Simulation summary

Compound & Symmetry & System & Functional & Remark & Result \\
\hline
gas-phase reaction HCl + SiF(OSiH3)3 → HF + SiCl(OSiH3)3 & - & second reactant: a molecular model of a fluoride; surface modeled: silica & ωB97M-V//ωB97X-D3(BJ) & not checked against measurements & ΔH of reaction at 298 K 52.6 kJ/mol; ΔG of reaction at 100 °C and 1 bar 47.0 kJ/mol; ΔG of reaction at 200 °C and 1 bar 45.9 kJ/mol; ΔG of reaction at 300 °C and 1 bar 44.9 kJ/mol; ΔG of reaction at 400 °C and 1 bar 44.0 kJ/mol \\
planar-constrained hexagonal h-AlN with 41.7% of the cations replaced by Er & - & relaxed lattice parameters and positions (zero stress), one Al$_{28}$Er$_{20}$N$_{48}$ SQS, no configurational averaging & r²SCAN & not checked against measurements & energy difference from the wurtzite phase, E − E$_{wurtzite}$ 161.9 meV per formula unit \\
InGaZnO$_{4}$ & P2/m, #10 & W$_{\mathrm{In}}$–V$_{\mathrm{In}}$, Ga and Zn ordered in rows, charge 0, on the In site with 6 O at 2.15 to 2.21 Å and the In site with 6 O at 2.17 to 2.23 Å, atom: In with 6 O at 2.06 to 2.43 Å, 3.3 Å from the defect & HSE06 ΔSCF on r2SCAN geometries & such values missed their lab check, which had only other elements & In 3d BE shift referenced to the same crystallographic site in the pristine host 0.43 eV; In 3d XPS chemical shift vs. the mean of all indium sites in the defect-free crystal 0.45 eV \\
SiO2 on Si(001) under 1.5% biaxial tension & - & mean line of the regular O atoms inside the amorphous SiO2 in a stack & r2SCAN ΔSCF on HSE06 geometries & one small model of the interface & O 1s BE (vs. Si VBM, calibrated to one measured peak) 532.73 eV \\
surface decomposition of SiHI* to SiH* + I* on the Si termination of CoSi$_{2}$(111) & - & - & rev-vdW-DF2 & this method missed its lab check & energy barrier for the surface reaction from the adsorbed initial state 0.36 eV \\
Mo(HF)(NH)F$_{2}$ on β-Mo$_{2}$N(001) with both Mo and N atoms in the terminating layer & - & - & RPBE//rev-vdW-DF2 & the same calculation in rev-vdW-DF2 missed its lab check; some starts fell apart, so it may be short-lived & E$_{f}$ (vs. Mo(s), HF(g), NH$_{3}$(g), H$_{2}$(g)) -1.50 eV \\
reaction TiCp(NH)* + H* → Ti(NH)* + CpH* on N/Ti-terminated TiN(100) & - & - & rev-vdW-DF2 & this method puts whole depositions too far uphill & reaction energy with each species adsorbed separately 2.19 eV \\
polar orthorhombic (Pca21) HfO2 with Ca on 3.12% of the cation sites and compensating vacancies on 1.56% of the O sites & - & (001) film at -3% biaxial strain, one quasi-random Hf31CaO63 cell, uniform polarization reversal through the tetragonal structure & r²SCAN & the same calculation in r2SCAN+rVV10 missed its lab check; real films switch at far lower fields & E$_{c}$ (intrinsic, max. path slope, forward) 16.3 MV/cm; ideal coercive field from the steepest point of the switching energy profile, backward 13.5 MV/cm \\